| compound | space group | theory | electronic DOS in a window of about ±0.2 eV centered on the Fermi energy [states/eV per atom] | mean magnitude of the group velocity on the Fermi surface [10⁵ m/s] | spin polarization near E_F [%] | largest local spin magnetic moment μ_spin [Bohr magnetons] |
|---|---|---|---|---|---|---|
| Ni-Cu compound NiCu | Pm-3m | SCAN+rVV10 | 1.377 | 2.020 | -61.37 | 0.210 |